Calculated properties

- the gas-phase reaction Mo(CO)5 + cyclo[NHSiH2NHSiH2] → MoH(cyclo[NSiH2NHSiH2])(CO)5, second reactant: a molecular model of a silazane ring of two Si; surface modeled: silicon nitride: ωB97M-V//ωB97X-D3(BJ) (remark: not checked against measurements; a structure keeps a stray imaginary mode) ΔHr(T = 298 K) 11.9 kJ/mol, Gibbs free energy of reaction at 100 °C and 1 bar 68.9 kJ/mol, Gibbs free energy of reaction at 200 °C and 1 bar 85.3 kJ/mol, Gibbs free energy of reaction at 300 °C and 1 bar 101.6 kJ/mol, Gibbs free energy of reaction at 400 °C and 1 bar 117.9 kJ/mol
- gas-phase reaction Zr(OEt)4 + H2S → Zr(OEt)3(SH) + EtOH: r²SCAN-D4//PBE0-D3(BJ) (remark: not checked against measurements) 298 K reaction enthalpy 33.6 kJ/mol